{"compound": "Fe4 Ge1 O8 Zn1", "space_group": "F-43m", "method": "rSCAN", "density of states within about 0.4 eV of the Fermi level [states/eV per atom]": 0.350, "spin polarisation near the Fermi level [%]": -99.97, "largest spin moment on one atom [μB]": 3.902}
{"compound": "Ga3 Mg1", "space_group": "P63/mmc", "method": "r²SCAN", "remark": "doubtful", "density of states within about 0.4 eV of the Fermi level [states/eV per atom]": 0.386}
{"compound": "As1 B1 C2", "space_group": "Pmm2", "system": "neutral hydrogen at an interstitial site, biaxial ε_∥ = +1% on (100), 32 atoms/cell", "method": "GGA-PBEsol", "remark": "doubtful", "density of states within about 0.4 eV of the Fermi level [states/eV per atom]": 0.098}
{"compound": "GaB6As", "space_group": "C2", "method": "GGA-PBE", "density of states within about 0.4 eV of the Fermi level [states/eV per atom]": 0.151}
{"compound": "C3 Nb1 Ta2", "space_group": "P-6m2", "system": "neutral niobium vacancy, 36-atom host supercell", "method": "GGA-PBEsol", "density of states within about 0.4 eV of the Fermi level [states/eV per atom]": 0.312}
{"compound": "Al1 Ga1 N1 P1", "space_group": "Pmm2", "system": "neutral gallium on the phosphorus site, 32-atom host supercell", "method": "r²SCAN", "density of states within about 0.4 eV of the Fermi level [states/eV per atom]": 0.145}
{"compound": "Cu2 La1 Sb4 Y1", "space_group": "P4mm", "system": "zirconium replacing lanthanum, substitution level 1/4", "method": "LDA", "density of states within about 0.4 eV of the Fermi level [states/eV per atom]": 0.260}
{"compound": "Mg1 N1 Se3", "space_group": "R-3", "system": "oxygen replacing nitrogen, doped with 25% oxygen", "method": "vdW-DF-cx", "density of states within about 0.4 eV of the Fermi level [states/eV per atom]": 0.208}
{"compound": "C3 Nb1 Ta1 Ti1", "space_group": "P3m1", "system": "neutral tantalum vacancy, 24-atom host supercell", "method": "GGA-PBEsol", "density of states within about 0.4 eV of the Fermi level [states/eV per atom]": 0.286}
{"compound": "Al5 Co2", "space_group": "P63/mmc", "system": "neutral aluminum vacancy (next to 6 Al and 6 Co), 28-atom host supercell", "method": "LAK", "density of states within about 0.4 eV of the Fermi level [states/eV per atom]": 0.414}
{"compound": "N3 V1 W2", "space_group": "Amm2", "system": "tin replacing tungsten (site 1 of 2), doped with 25% tin", "method": "r²SCAN", "remark": "doubtful: the average over energy may be far from the value at the Fermi level itself, and can even change the other way", "density of states within about 0.4 eV of the Fermi level [states/eV per atom]": 0.403}
{"compound": "hcp Ru", "space_group": "P63/mmc", "system": "Pt substituting for Ru, 1 in 36", "method": "r²SCAN", "density of states within about 0.4 eV of the Fermi level [states/eV per atom]": 0.790}
{"compound": "O4 Ru1 Ti1", "space_group": "Cmmm", "method": "r²SCAN", "density of states within about 0.4 eV of the Fermi level [states/eV per atom]": 0.374, "spin polarisation near the Fermi level [%]": -81.42, "largest spin moment on one atom [μB]": 1.144}
{"compound": "Be4 Pd1 Zn1", "space_group": "F-43m", "system": "aluminum replacing zinc, substitution level 1/4", "method": "vdW-DF-C09", "density of states within about 0.4 eV of the Fermi level [states/eV per atom]": 0.147}
{"compound": "TiTaGe2Si2", "space_group": "C2", "system": "Nb substituting for Ta, 1 in 6", "method": "GGA-PBEsol", "density of states within about 0.4 eV of the Fermi level [states/eV per atom]": 0.308}
{"compound": "C54 TiSi2", "space_group": "Fddd", "method": "r²SCAN", "density of states within about 0.4 eV of the Fermi level [states/eV per atom]": 0.333}
{"compound": "As2 Cr1 V1", "space_group": "Pmc21", "system": "phosphorus replacing arsenic (next to 2 As, 2 Cr and 4 V), doped with 6.25% phosphorus", "method": "r²SCAN", "density of states within about 0.4 eV of the Fermi level [states/eV per atom]": 0.739}
{"compound": "Ga3 O6 Ti1", "space_group": "R3", "method": "r²SCAN", "density of states within about 0.4 eV of the Fermi level [states/eV per atom]": 0.267, "spin polarisation near the Fermi level [%]": 96.95, "largest spin moment on one atom [μB]": 0.871}
{"compound": "Se4 Ta1 Zr1", "space_group": "C2/c", "system": "aluminum replacing zirconium, doped with 16.7% aluminum", "method": "rev-vdW-DF2", "density of states within about 0.4 eV of the Fermi level [states/eV per atom]": 0.373}
{"compound": "N2 Sn1 Zn1", "space_group": "P-6m2", "system": "neutral oxygen at an interstitial site, 32-atom host supercell", "method": "GGA-PBE", "density of states within about 0.4 eV of the Fermi level [states/eV per atom]": 0.106}
{"compound": "Ge1 Si1 Ti1", "space_group": "P21/c", "method": "r²SCAN", "density of states within about 0.4 eV of the Fermi level [states/eV per atom]": 0.322}
{"compound": "spinel LiTi2S4", "method": "r²SCAN", "remark": "doubtful", "density of states within about 0.4 eV of the Fermi level [states/eV per atom]": 0.428, "spin polarisation near the Fermi level [%]": 58.12, "largest spin moment on one atom [μB]": 0.343}
{"compound": "Re1 Ta1", "space_group": "Cmmm", "system": "niobium replacing tantalum, substitution level 1/16", "method": "r²SCAN", "density of states within about 0.4 eV of the Fermi level [states/eV per atom]": 0.480}
{"compound": "Nb1 S2 Se2 Sn1", "space_group": "P2/m", "method": "GGA-PBE", "density of states within about 0.4 eV of the Fermi level [states/eV per atom]": 0.394}